*SiF2I2 → *SiFI2 + *F on t-MoSi2(112) (tetragonal phase, Si-terminated) / rev-vdW-DF2 / Si–F distance in the transition state, breaking bond: 1.87 Å / abs(ν_imag) at the TS, rigid slab: 125 cm-1 / net charge on the adsorbate at the saddle point (Bader partitioning): -0.65 e / zero-point energy correction to the forward activation energy: -0.05 eV
SiHF2_ad → SiHF_ad + F_ad on PtSi (011) (Si-terminated, axes b < a < c) / rev-vdW-DF2 / Si–F distance in the transition state, breaking bond: 2.29 Å / abs(ν_imag) at the TS, rigid slab: 96 cm-1 / net charge on the adsorbate at the saddle point (Bader partitioning): -0.22 e / zero-point energy correction to the forward activation energy: -0.04 eV